## B2NAs (P3m1), at 2 GPa
rev-vdW-DF2 results
density of states within about 0.4 eV of the Fermi energy: 0.162 states/eV per atom

## ordered Ba0.5Ca0.5TiO3 (R3m, No. 160)
DFT (PBEsol) results
mean atomic volume: 12 Å³ per atom

## Zr5C2N3 (C2/m), +1.8% shear strain between [010] and [100]
DFT (PBE) results
average nearest-neighbor distance: 2.289 Å
distance from nitrogen to the closest atom in its first coordination shell: 2.288 Å
maximum distance from N to its first-shell neighbors: 2.370 Å

## LuTaS2Se2, sheet
rSCAN results
remark: doubtful
WF: 5.9 eV

## TaCrTe4 (P-6m2, No. 187)
rev-vdW-DF2 results
remark: doubtful: the cells may be in different spin or electronic states, so their differences needn't come from the stated change
magnetic moment per atom: 0.3 μB/atom

## ordered Sr1.5Ca0.5CoO3 (Cm, No. 8)
PBE+U results
lattice parameter a: 13.57 Å
b: 3.789 Å
lattice parameter c: 7.055 Å
∠(a, c) of the conventional cell: 105.1 °

## AgBiF4 (R-3m)
PBE+D3 results
remark: without LO-TO splitting
highest Γ-point phonon frequency: 401 1/cm

## SiO2 (P6422)
HSE06@PBE results
calculated bandgap: 7.4 eV
observed: SiO2 (quartz, P3121): band gap 9.0 eV (approximate)

## InZr2C MAX phase, (0001) in-plane biaxial strain of +3%
DFT-LDA results
density of states within about 0.2 eV of the Fermi energy: 0.303 states/eV per atom
strain energy: 28.45 meV/atom
direction-averaged in-plane stress σip (positive for tension): 8.255 GPa

## BiSb3Se3Te3, two-dimensional crystal, +1% in-plane uniaxial strain perpendicular to the shortest lattice vector
HSE06@PBE results
calculated bandgap: 1.2 eV

## ZrHf5N6 (P2/m, No. 10), -0.5% [010] uniaxial strain
r2SCAN meta-GGA results
density of states within about 0.4 eV of the Fermi energy: 0.286 states/eV per atom
strain energy: 0.367 meV/atom
uniaxial normal stress (compression negative): -1.846 GPa

## Rh3Si2Se2 (R-3m, No. 166)
DFT (PBE) results
density of states within about 0.2 eV of the Fermi energy: 0.410 states/eV per atom

## GeTi3O8 (Cmmm)
MACE-MPA-0 (machine-learned potential) results
mean atomic volume: 10 Å³ per atom

## ZnPb3S2Se2 (I4/mmm, No. 139)
DFT (PBE) results
remark: doubtful: the gap is so narrow that the bands may be inverted
me*: 0.24 m0

## L10 PdPt, (001) in-plane biaxial strain of -0.5%
vdW-DF-C09 results
remark: without LO-TO splitting
highest Γ-point phonon frequency: 214 1/cm

## Mg2SbS2 (P63/mmc, No. 194)
DFT-LDA results
remark: doubtful
density of states within about 0.2 eV of the Fermi energy: 0.835 states/eV per atom